Within DFT (r2SCAN), GeNbPt in Pnma is found to have an elastic constant (C44) of 65.9 GPa, an elastic constant (C55) of 57.6 GPa and an elastic constant (C66) of 57.4 GPa.
AsSi₅Y₈ in I4̄ was studied in DFT (r2SCAN), where its elastic constant (C11) equals 153 GPa, its elastic constant (C12) equals 36.8 GPa, its elastic constant (C13) equals 33.8 GPa, its elastic constant (C33) equals 149 GPa, its elastic constant (C44) equals 36.4 GPa and its elastic constant (C66) equals 38.5 GPa.
GaIr₂Ti₃ in P4/mmm was studied in DFT (r2SCAN), where its elastic constant (C11) equals 334 GPa, its elastic constant (C12) equals 74.3 GPa, its elastic constant (C13) equals 116 GPa, its elastic constant (C33) equals 253 GPa, its elastic constant (C44) equals 88.3 GPa and its elastic constant (C66) equals 63.4 GPa.
Mg4Cu in I4/m was studied in DFT (r2SCAN), where its elastic constant (C16) equals 15.6 GPa.
Within r2SCAN+rVV10, C₄H₁₄F₂N₂O₁₀P₂U₂ in P1̄ is found to have an elastic constant (C44) of 21.0 GPa, an elastic constant (C55) of 11.6 GPa, an elastic constant (C66) of 10.6 GPa, an elastic constant (C14) of 0.0 GPa, an elastic constant (C15) of 3.9 GPa and an elastic constant (C16) of -8.0 GPa.
Within DFT (r2SCAN), AlInSn₂ in P4/mmm is found to have an elastic constant (C11) of 54.9 GPa, an elastic constant (C12) of 45.4 GPa, an elastic constant (C13) of 41.6 GPa, an elastic constant (C33) of 53.8 GPa, an elastic constant (C44) of 11.6 GPa and an elastic constant (C66) of 3.1 GPa.
Sr2Pd5Cu5 in Pmmm was studied in DFT (r2SCAN), where its elastic constant (C11) equals 207 GPa, its elastic constant (C12) equals 79.2 GPa, its elastic constant (C13) equals 79.6 GPa, its elastic constant (C22) equals 171 GPa, its elastic constant (C23) equals 72.9 GPa and its elastic constant (C33) equals 167 GPa.
Within DFT (r2SCAN), GePdPt in P6̄2m is found to have an elastic constant (C11) of 249 GPa, an elastic constant (C12) of 180 GPa, an elastic constant (C13) of 164 GPa, an elastic constant (C33) of 201 GPa and an elastic constant (C44) of 73.3 GPa.
AgAuS₄ in P2/c was studied in DFT (r2SCAN), where its elastic constant (C44) equals 14.3 GPa, its elastic constant (C55) equals 29.5 GPa, its elastic constant (C66) equals 22.1 GPa, its elastic constant (C15) equals -2.8 GPa, its elastic constant (C25) equals -4.1 GPa and its elastic constant (C35) equals 1.7 GPa.
Within DFT (r2SCAN), GaIrLaN in P4/nmm is found to have an elastic constant (C11) of 175 GPa, an elastic constant (C12) of 98.6 GPa, an elastic constant (C13) of 129 GPa, an elastic constant (C33) of 243 GPa, an elastic constant (C44) of 44.9 GPa and an elastic constant (C66) of 62.7 GPa.
Within DFT (r2SCAN), Zr4CON2 in P2/m is found to have an elastic constant (C11) of 424 GPa, an elastic constant (C12) of 138 GPa, an elastic constant (C13) of 154 GPa, an elastic constant (C22) of 424 GPa, an elastic constant (C23) of 153 GPa and an elastic constant (C33) of 389 GPa.
Within DFT (r2SCAN), GaIn₂La₃ in P3̄m1 is found to have an elastic constant (C11) of 94.2 GPa, an elastic constant (C12) of 37.2 GPa, an elastic constant (C13) of 26.0 GPa, an elastic constant (C33) of 107 GPa, an elastic constant (C44) of 21.5 GPa and an elastic constant (C14) of 13.8 GPa.
BaMnS₄Y in P1̄ was studied in DFT (r2SCAN), where its elastic constant (C11) equals 55.4 GPa, its elastic constant (C12) equals 26.0 GPa, its elastic constant (C13) equals 25.9 GPa, its elastic constant (C22) equals 83.3 GPa, its elastic constant (C23) equals 24.9 GPa and its elastic constant (C33) equals 97.9 GPa.
Ir₃Mg₂V in Cmmm was studied in DFT (r2SCAN), where its elastic constant (C11) equals 354 GPa, its elastic constant (C12) equals 102 GPa, its elastic constant (C13) equals 128 GPa, its elastic constant (C22) equals 357 GPa, its elastic constant (C23) equals 130 GPa and its elastic constant (C33) equals 279 GPa.
C3H4N4 in P-1 was studied in r2SCAN+rVV10, where its elastic constant (C24) equals -1.0 GPa, its elastic constant (C25) equals -6.7 GPa, its elastic constant (C26) equals 10.1 GPa, its elastic constant (C34) equals 0.3 GPa, its elastic constant (C35) equals -3.0 GPa and its elastic constant (C36) equals -1.8 GPa.
Within r2SCAN+rVV10, C₈H₇N₅O₂ in P1̄ is found to have an elastic constant (C45) of -0.5 GPa, an elastic constant (C46) of -1.1 GPa and an elastic constant (C56) of 0.3 GPa.
Within DFT (r2SCAN), La6RhZn in I4/mmm is found to have an elastic constant (C11) of 57.9 GPa, an elastic constant (C12) of 30.2 GPa, an elastic constant (C13) of 29.0 GPa, an elastic constant (C33) of 48.7 GPa, an elastic constant (C44) of 15.3 GPa and an elastic constant (C66) of 24.6 GPa.
Rh₆SiSn₃Sr in P6̄m2 was studied in DFT (r2SCAN), where its elastic constant (C11) equals 236 GPa, its elastic constant (C12) equals 112 GPa, its elastic constant (C13) equals 122 GPa, its elastic constant (C33) equals 223 GPa and its elastic constant (C44) equals 93.4 GPa.
Al₃Ga₃Nb₂ in P4̄m2 was studied in DFT (r2SCAN), where its elastic constant (C11) equals 268 GPa, its elastic constant (C12) equals 94.6 GPa, its elastic constant (C13) equals 56.5 GPa, its elastic constant (C33) equals 280 GPa, its elastic constant (C44) equals 104 GPa and its elastic constant (C66) equals 132 GPa.
GeTa₅ in Cmmm was studied in DFT (r2SCAN), where its elastic constant (C44) equals 118 GPa, its elastic constant (C55) equals 107 GPa and its elastic constant (C66) equals 22.2 GPa.
Within r2SCAN+rVV10, Ba₂In₂MgSb₄ in C2/m is found to have an elastic constant (C44) of 20.4 GPa, an elastic constant (C55) of 26.7 GPa, an elastic constant (C66) of 25.7 GPa, an elastic constant (C15) of 0.9 GPa, an elastic constant (C25) of -3.9 GPa and an elastic constant (C35) of 0.3 GPa.
SrRuTaO6 in P312 was studied in DFT (r2SCAN), where its elastic constant (C11) equals 227 GPa, its elastic constant (C12) equals 112 GPa, its elastic constant (C13) equals 63.3 GPa, its elastic constant (C33) equals 106 GPa, its elastic constant (C44) equals 40.6 GPa and its elastic constant (C15) equals 16.2 GPa.
Within DFT (r2SCAN), Al4SnS7 in Pmn21 is found to have an elastic constant (C44) of 15.7 GPa, an elastic constant (C55) of 21.6 GPa and an elastic constant (C66) of 15.0 GPa.
Within DFT (r2SCAN), In₄LaPd in Cmcm is found to have an elastic constant (C11) of 118 GPa, an elastic constant (C12) of 38.7 GPa, an elastic constant (C13) of 62.9 GPa, an elastic constant (C22) of 127 GPa, an elastic constant (C23) of 46.0 GPa and an elastic constant (C33) of 99.2 GPa.